Computed values

crystal  case  theory  remark  result
AlN  Zr_Al-V_N complex, charge -1, spin 1/2, about Cs symmetry, nucleus: Al with 3 N at 1.92 to 1.95 Å, 2.85 Å from the atom with the most spin, mean of 2 alike  DD-PBE0 on HSE06 geometries  -  aluminum-27 nuclear quadrupole coupling eQV_zz/h -4.82 MHz; net spin within the atom's Voronoi cell 0.143 electrons
reaction Ru(chd)(CO)3* → Ru(chd)(CO)2* + CO* on Ru(10-15) precovered with 5.9 NH per nm²  1.69 nm² cell, chd: 1,3-cyclohexadiene  RPBE//rev-vdW-DF2  the layer rearranges into a higher form than its reference, and a lower one may exist; the search may have missed a lower arrangement of the layer  TS energy vs. gas-phase reactant -0.19 eV
the gas-phase protolysis SiH(N(CH3)2)(NH2)2 + NH3 → Si(N(CH3)2)(NH2)3 + H2  -  ωB97M-V//ωB97X-D3(BJ)  -  heat of reaction ΔH at 298 K -60.0 kJ/mol; ΔGr at 1 bar and 100 °C -44.0 kJ/mol; ΔGr at 1 bar and 200 °C -40.3 kJ/mol; ΔGr at 1 bar and 300 °C -37.1 kJ/mol; ΔGr at 1 bar and 400 °C -34.2 kJ/mol
Co(CH₂CHCH₂)(CO)₃* + H* → Co(CO)₃* + CH₃CHCH₂* on CoSi₂(110) (Co/Si termination)  -  harmonic transition-state theory on RPBE//rev-vdW-DF2  an adsorbed state has a lower form, perhaps behind a barrier; the path may rise further; only an estimate, as no saddle converged  200 °C forward rate constant per site at unit coverages, log10(k/s⁻¹) 7.5; 300 °C forward rate constant per site at unit coverages, log10(k/s⁻¹) 8.3; 400 °C forward rate constant per site at unit coverages, log10(k/s⁻¹) 8.8
OH-terminated amorphous InGaZnO₄ (6.9 OH nm⁻²)  Ti atom (in Cl2HOTi; bonded to O and 2 Cl, and to 2 O of the surface) of the adsorbed product of the step O-TiCl3* + H2O → O-TiCl2(OH)* + HCl (earlier: TiCl4 binds at O-H and loses Cl as HCl), coverage = 0.86/nm2  r²SCAN ΔSCF on r²SCAN+rVV10 geometries  not checked against measurements; one small patch, and a learned potential made the glass; the surface is metastable, as it has a lower form; the product may have lower forms; less sure for a transition metal in a compound  initial-state Ti 2p3/2 chemical shift referenced to Ti bonded to 4 Cl atoms in the free TiCl₄ molecule -1.17 eV
GaN  Cd_Ga-Cd_Ga complex, charge +1, spin 3/2, about C1 symmetry, nucleus: N with 3 Ga at 1.94 to 1.96 Å and 1 Cd at 2.23 Å, 3.6 Å from the atom with the most spin  r²SCAN on HSE06 geometries  -  CQ(¹⁴N) 0.74 MHz; net spin within the atom's Voronoi cell 0.236 electrons
clean Co(0001)  F atom (bonded to W, and to Co of the surface; F-W 1.94 Å, F-surface Co 2.14 Å; one of 2 alike) of intact adsorbed WF6, coverage = 1.19/nm2  PBEsol ΔSCF on r²SCAN+rVV10 geometries  not checked against measurements; partly dissociated, with a bond stretched by over 18%  F 1s binding energy shift relative to F bonded to W in gas-phase WF₆ (work function of the adsorbate-free surface added) -3.84 eV
amorphous In-Ga oxide (In:Ga = 3:1)  O atom (neighbours Ga at 1.98 Å (which has 4 O), In at 2.15 Å (5 O), In at 2.22 Å (5 O), In at 2.27 Å (5 O); 2.7 Å from the defect) at an O vacancy (charge 0; the missing O was bonded to 4 In; nearest metals In at 1.5 Å, In at 2.2 Å, In at 2.2 Å, In at 2.5 Å and In at 3.7 Å)  LAK with a full core hole on r²SCAN geometries  such values missed their lab check; a learned potential made the glass  change in oxygen K-edge X-ray absorption onset energy from that of the same atom without the defect -0.67 eV; O K-edge absorption centroid shift relative to the same atom without the defect -0.04 eV